DFT results

| Formula | Symmetry | Case | Functional | Calculated smallest valence-to-conduction band gap at the same k-point [eV] |
|---|---|---|---|---|
| monoclinic Cd₅HgTe₆ | C2, monoclinic | (100) face, t_film = 13.8 Å | PBEsol | 0.989 |